1. amorphous HfO2 with 6.7 OH per nm², surface Hf atom (bonded to 6 O, and to Cl of the adsorbate; 3.3 Å below the adsorbate-free surface's top heavy atom) beside intact adsorbed SiMe3Cl, coverage 0.84 per nm²: HSE06 ΔSCF on r2SCAN+rVV10 geometries (remark: its lab check passed, but had no case like this; one small patch, and a learned potential made the glass; less sure for a transition metal in a compound) ΔBE(Hf 4f7/2) vs. the substrate peak 0.29 eV
2. subsurface N interstitial in Ru(0001), least strongly bound atom of the N adlayer (10.5 nm⁻², 6 per cell), lowest-energy site at a depth of 2.15 to 4.3 Å, other adatoms remaining on the surface: RPBE on rescaled rev-vdW-DF2 geometries (remark: the same calculation in rev-vdW-DF2 missed its lab check on pure metals; reference state: metastable, as a structure with two adatoms bonded lies lower) relative energy (on-surface nitrogen taken as zero) 1.11 eV
3. otherwise H-covered 3C-SiC(001)-2×1, band of the bend of CH bonded to C and Si (the higher in wavenumber of 2 such; one mode per cell) at the reacting site after the step C2H2(g) → C2H2* (at the two atoms of one dimer (bare Si and bare Si)), 1.5 nm² cell: r2SCAN+rVV10 (remark: not checked against measurements; the product may have lower forms) infrared intensity per cell for polarization perpendicular to the surface 0.0 km/mol
4. Al diffusion along the Σ17 (410)[001] symmetric tilt grain boundary in fcc Cu: RPBE (remark: the same calculation in r2SCAN missed its lab check) segregation energy relative to the most stable site in bulk Cu (negative = favourable) -0.06 eV
5. S substituting for Si at the coincidence interface of Si-terminated NiSi2(111) with Si-terminated 3C-SiC(111), one solute atom per 1.13 nm², matched at 9:13 surface cells, rotated by 13.9°, SiC strained by 2.9% and 2.9%: r2SCAN (remark: not checked against measurements; an idealized interface, with no sites tried inside the SiC; the conductor would break within itself first) free surface segregation energy, bulk NiSi<sub>2</sub> substitutional site → NiSi<sub>2</sub> fracture surface (negative when surface-bound) -1.61 eV
6. rupture of the silicon–carbon bond of the low-k organosilicate model compound Si(OH)F<sub>2</sub>-CH<sub>3</sub> by HF in an aqueous medium, associative pathway, 3 additional explicit waters, etchant concentration 1 mol/L: DLPNO-CCSD(T)/CBS//B3LYP-D4 plus ωB97M-V/SMD solvation (remark: this method missed its lab check) G<sub>rel</sub> of the reactant complex (RC) at 25 °C, with the infinitely separated reactants set to zero 27.2 kJ/mol, Gibbs free energy of the first transition state (Si-F bond formation and 2 H transfers) relative to the separated reactants at 25 °C 62.7 kJ/mol, G<sub>rel</sub> of the intermediate (adduct, 25 °C, separated reactants as reference) 26.1 kJ/mol, ΔG(TS2) vs. separated reactants (Si–C scission, 2 H transfers, 25 °C) 156.2 kJ/mol, G(product complex) − G(separated reactants) at 25 °C -56.8 kJ/mol
7. ferroelectric LiTaO3 (R3c), interstitial As, in the growth that favours it most, with chemical potentials relative to the elements of 0 eV for As: r2SCAN with HSE06 band edges (remark: a lower state may be missing; not checked against measurements) energy of formation for net charge +4 with the electron chemical potential at the VBM -8.98 eV, energy of formation for net charge +2 with the electron chemical potential at the VBM -2.25 eV, energy of formation for net charge 0 with the electron chemical potential at the VBM 6.37 eV, energy of formation for net charge -1 with the electron chemical potential at the VBM 10.20 eV, energy of formation for net charge -2 with the electron chemical potential at the VBM 15.30 eV, energy of formation for net charge -3 with the electron chemical potential at the VBM 19.26 eV
8. SiF<sub>3</sub>I on the Ni/Si-terminated NiSi(010) surface (b < a < c setting): r2SCAN+rVV10//rev-vdW-DF2 (remark: the same calculation in rev-vdW-DF2 missed its lab check) adsorbate binding energy (negative = attractive) -0.47 eV, formation energy ΔE<sub>f</sub> with respect to gaseous HF, SiH<sub>4</sub>, HI and H<sub>2</sub> -5.20 eV
9. amorphous Al<sub>2</sub>O<sub>3</sub> with 7.2×10¹⁴ OH/cm², MoCl5 adsorbed on a full inhibitor layer of benzotriazole (bound by benzotriazole + OH* → C6H4N3* + H2O; 3.6 per nm²), 1.11 nm² surface unit cell: transition-state theory on optB88-vdW//r2SCAN+rVV10 (remark: not checked against measurements; one patch of a glass that a learned potential made; the slab has a lower form; with estimated vibrations) Arrhenius activation energy of molecular desorption at 400 °C 0.71 eV, log10(k<sub>des</sub>/s⁻¹) for molecular desorption at 250 °C 9.7, log10(k<sub>des</sub>/s⁻¹) for molecular desorption at 400 °C 11.2, log10(k<sub>des</sub>/s⁻¹) for molecular desorption at 550 °C 12.2
10. SrCu2Sn2 (C2/m), r2SCAN structure, axes b < c < a: r2SCAN + Boltzmann transport with a constant relaxation time (remark: this method missed its lab check on Hall coefficients for a constant mean free path) ordinary ⟨R<sub>H</sub>⟩ (295 K, B → 0, orientation average) 1.68 ×10⁻¹⁰ m³/C
11. O adsorbed on clean RuAl(110), coverage 23.9 nm⁻², removal of one surface atom as Ru(g), surface unit cell of 1.00 nm²: rev-vdW-DF2//r2SCAN+rVV10 (remark: not checked against measurements; a rebuilt layer, which a real surface needn't reach; an upper bound; r2SCAN+rVV10's magnetism here may be an artefact) ΔE<sub>rem</sub> (minimum over sites found, any ligands supplied by the surface) 8.47 eV
12. clean Si(001)-2×1 with a single Sb atom immediately beneath the site, reaction BH3(g) → BH2* + H* (dissociative adsorption) at the two atoms of one dimer (bare Si and bare Si), surface cell area 2.36 nm²: rev-vdW-DF2//r2SCAN+rVV10 (remark: not checked against measurements) E<sub>ads</sub> of the unreacted molecule (negative = bound) -1.74 eV, reaction energy ΔE, separated reactants → product -1.68 eV
13. bare β-Si3N4(0001), reaction MeOH → OMe* + H* (dissociative adsorption), 1.50 nm² cell: r2SCAN+rVV10 (remark: not checked against measurements) binding energy of the reactant to the surface (negative if bound) -1.74 eV, product energy relative to the isolated reactants -3.51 eV, reaction energy (from the separated reactants to the product, at the best site found) -4.01 eV
14. gas-phase reaction MoOCl → MoO + Cl: PBE0-D3(BJ) reaction enthalpy at 298 K 459.5 kJ/mol, reaction entropy at 298 K and 1 bar 106 J/(mol K)
15. rutile TiO<sub>2</sub>, P42/mnm film in (001) orientation, strained 0% along both in-plane directions: r2SCAN+rVV10 (remark: not checked against measurements) relative contribution of O orbitals to the VB edge 0.97, CBM Ti fraction 0.96
16. bare (110)-oriented tungsten surface, O atom (in CH3O2S; bonded to S, and to W of the surface; one of 2 alike) of reacted MeSO3H (split into CH3O2S (on W) and OH (on W)), areal coverage of 0.88 per square nanometer: PBEsol ΔSCF on r2SCAN+rVV10 geometries (remark: not checked against measurements; other products may be lower) core-level O 1s binding-energy shift (relative to O bonded to S in gaseous MeSO3H, after adding the adsorbate-free surface's work function) -2.14 eV
17. (CH3)3CNH adsorbed on Mo/Si-terminated tetragonal MoSi2(110): rev-vdW-DF2 nearest surface Mo distance from adsorbate H 2.17 Å, nearest surface Si distance from adsorbate N 1.84 Å, nearest surface Mo distance from adsorbate N 2.42 Å, longest C–C bond in the adsorbed species 1.54 Å, C–N bond length in the adsorbate 1.52 Å
18. extra hydrogen atom in an interstitial position near the boundary between HfO<sub>2</sub>/SiO<sub>2</sub> and the (001) face of Si<sub>0.5</sub>Ge<sub>0.5</sub> strained to match silicon, 0.3 Å into the Si0.5Ge0.5 from interface 1, the upper (001) face of Si0.5Ge0.5 against SiO2, bonded to 1 Ge + 1 Si at charge +1, bonded to 1 Si at charge -1: HSE06 (remark: one site in one model; a metastable level; a lower state of another sort isn't counted; this method missed its lab check; includes rebonding) vertical trap level above E<sub>V</sub> of Si<sub>0.5</sub>Ge<sub>0.5</sub>, charge state +1 → 0 0.82 eV, reorganisation energy released in charge state 0 after vertical charge transition from +1 0.39 eV, vertical trap level above E<sub>V</sub> of Si<sub>0.5</sub>Ge<sub>0.5</sub>, charge state 0 → +1 0.01 eV, reorganisation energy released in charge state +1 after vertical charge transition from 0 0.42 eV, ΔQ = (Σ m<sub>i</sub> ΔR_i²)^½ between charge states +1 and 0 4.1 amu^½ Å
19. cyclic adsorbate cyclo[C(CHCH)CCHCHCH] on a Rh(211) slab: r2SCAN+rVV10//rev-vdW-DF2 (remark: the same calculation in rev-vdW-DF2 missed its lab check; the slab's lower magnetic state isn't used) formation energy relative to CH<sub>4</sub>(g) and H<sub>2</sub>(g) 6.69 eV
20. a-Si<sub>2</sub>N<sub>2</sub>O, one He atom, saddle-point configuration at one model cell's migration bottleneck, inside a ring containing 6 Si, 4 N and 2 O, centre 1.88 Å from the nearest atom of the guest-free glass, minimum guest–host distance 2.02 Å (He–O): r2SCAN+rVV10 (remark: a learned potential made the glass) maximum guest harmonic frequency in the frozen-host approximation 770 1/cm, 2nd highest harmonic frequency from the guest-only partial Hessian 580 1/cm
21. α-cristobalite SiO<sub>2</sub> (101) with silanol number α<sub>OH</sub> = 4.9 nm⁻² (single silanols), surface O atom (bonded to H and Si, and to Hf of the adsorbate; donating an H bond to O; level with the adsorbate-free surface's top heavy atom) beside the adsorbed product of the step O-H* + HfCl4 → O-HfCl3* + HCl, areal coverage of 0.61 per square nanometer: HSE06 ΔSCF on r2SCAN+rVV10 geometries (remark: its lab check passed, but had no case like this; the product may have lower forms) binding energy E<sub>b</sub> of the oxygen 1s level with respect to the vacuum level of the surface without adsorbates (calibrated to one measured line) 539.34 eV, ΔBE(O 1s) vs. the substrate peak 1.38 eV
22. wurtzite AlN with Mg on 12.5% of the cation sites and Hf on 12.5% of the cation sites, stress-free, one quasi-random Al36Mg6Hf6N48 cell: PBEsol (remark: the same calculation in r2SCAN+rVV10 missed its lab check) k<sub>t</sub>^2 20.2 %
23. a 4-layer stack of GaSe in AbbA BccB AbbA BccB stacking, sites lettered from the bottom, anions in capitals: r2SCAN+rVV10 vertical distance between the adjacent surface atomic planes of layers 1 and 2, counted from the bottom 3.314 Å, vertical distance between the adjacent surface atomic planes of layers 2 and 3, counted from the bottom 3.305 Å, vertical distance between the adjacent surface atomic planes of layers 3 and 4, counted from the bottom 3.315 Å
24. organosilicate glass (SiCOH) with CH3/Si = 2/3 (Si<sub>27</sub>C<sub>18</sub>O<sub>45</sub>H<sub>54</sub> model), reaction Si-CH3 + HF → Si-F + CH4 of one molecule with one Si-CH3 bond, scission of one 1.83 Å bond chosen for its low-lying transition state, with 3 O and 1 C around the attacked silicon and 3 H and 1 Si around the leaving carbon, whose other bonds lie 109°, 110° and 113° from it: transition-state theory on r2SCAN+rVV10 (remark: not checked against measurements; the glass is a bond-switching model; no tunnelling or back reaction) lg A at 900 °C (prefactor A in s⁻¹, incl. ZPVE contribution) 12.6
25. gas-phase reaction Cu(acac)2 + HF → CuF(acac) + Hacac, acac: acetylacetonato: transition-state theory on ωB97M-V//PBE0-D3(BJ) (remark: not checked against measurements; the saddle lies below the separated products; the barrier from the reactants' complex may be much higher) common logarithm of the pseudo-unimolecular rate constant in s⁻¹ at 200 °C with the co-reactant at 100 Pa 1.5, common logarithm of the pseudo-unimolecular rate constant in s⁻¹ at 300 °C with the co-reactant at 100 Pa 1.8, common logarithm of the pseudo-unimolecular rate constant in s⁻¹ at 400 °C with the co-reactant at 100 Pa 2.0
26. Ca-doped SrTiO<sub>3</sub> perovskite (4 Ca replacing Sr per 8 f.u.), one quasi-random cell, (001) film at -1% biaxial strain, space group Pm, pseudocubic axes a ≤ b, single domain at 0 K and fixed strain: r2SCAN+rVV10 with PBEsol's Born charges and ε∞ (remark: this method missed its lab check; the perovskite cell's tilts and polarity may come from its cation order; for one orientation of the dopants; the cell is polar, so this may be a frozen ferroelectric's response; omits the quantum motion that keeps real SrTiO3 non-polar) mean zero-frequency dielectric permittivity ε(0) 148, total (electronic + ionic) out-of-plane dielectric constant 71.9, static ε<sub>r</sub> (E ∥ a) 158, static dielectric tensor component ε<sub>bb</sub> 214, static dielectric constant along c 71.9
27. OH-terminated a-WO<sub>3</sub> (4.1 OH/nm²) as a model for tungsten native oxide, reaction O-H* + MoOCl4 → O-MoCl4(OH)*, 1.46 nm² slab cell, gas phase at 10 Pa: transition-state theory on r2SCAN+rVV10 (remark: this method missed its lab check on sticking probabilities; one patch of a glass that a learned potential made; other bonds change too; the saddle may be that of another motion; with estimated vibrations) log10 of the prefactor of the reaction from the adsorbed state in s⁻¹ at 250 °C 11.9, log10[k(250 °C)/s⁻¹] for the adsorbed precursor state reacting 3.2
28. reaction [Hf(OH)<sub>6</sub>]²⁻ + HF ⇌ [HfF(OH)<sub>5</sub>]²⁻ + H<sub>2</sub>O in aqueous solution: ωB97M-V/SMD//B3LYP-D4 with 12 explicit outer waters plus a DLPNO-CCSD(T) correction found without them (remark: not checked against measurements, and ωB97M-V/SMD's mean absolute error on binding constants is 1.8 log units; a structure keeps a stray imaginary mode) log K at 25 °C 9.9
29. amorphous In-Ga-Zn-O (In:Ga:Zn = 5:1:3), In atom (bonded to 6 O; 3.72 Å from the defect) at an O vacancy (charge 0; the missing O was bonded to 2 In, 1 Ga and 1 Zn; nearest metals In at 1.6 Å, In at 2.0 Å, Zn at 2.5 Å, Ga at 2.8 Å and Zn at 3.6 Å): r2SCAN (remark: not checked against measurements; a learned potential made the glass; with the core hole its sign may differ) In 1s binding energy shift without final-state effects, relative to the In average in the defect-free film -0.29 eV, initial-state In 1s core-level shift (CLS) from the same atom's binding energy in the pristine structure 0.12 eV
30. aqueous-phase silicon–nitrogen bond hydrolysis assisted by NH<sub>3</sub> in silicon nitride modeled as the SiF<sub>3</sub>-N(SiH<sub>3</sub>)<sub>2</sub> cluster, associative pathway, 3 additional explicit waters, etchant concentration 1 mol/L: LC-ωPBE-D3(BJ)/SMD//B3LYP-D4 (remark: this method missed its lab check; ωB97M-V's Si-N barriers are far below those from measured etch rates) largest free energy barrier at 25 °C measured from the reactants or any preceding minimum 54.3 kJ/mol, per-bond log10 TST rate (rate in s⁻¹) for 1 M etchant at T = 25 °C 3.3
31. the gas-phase reaction Ga(dmp) → Ga + dmp, dmp: 3-dimethylaminopropyl: a collision-limit estimate on r2SCAN-D4//PBE0-D3(BJ) (remark: not checked against measurements) log10 of an upper bound on the high-pressure rate constant in s⁻¹ at 200 °C -12.9, log10 of an upper bound on the high-pressure rate constant in s⁻¹ at 300 °C -7.6, log10 of an upper bound on the high-pressure rate constant in s⁻¹ at 400 °C -3.8
32. gaseous OsS3⁺, doublet, cation of: osmium trisulfide: ωB97X-D3(BJ) net Hirshfeld charge on the Os atom 0.46 e, Hirshfeld charge q(S) per atom 0.18 e, spin population (Hirshfeld) of the osmium atom 0.54, Hirshfeld spin population on each S atom 0.15